DFT results

TbIrSn in No. 189
functional: DFT (r2SCAN)
formation enthalpy: -0.93 eV per atom

Y2GaS in Cmcm, neutral Ga vacancy, Ga-rich
functional: DFT (r2SCAN)
defect formation enthalpy ΔH_f: 2.34 eV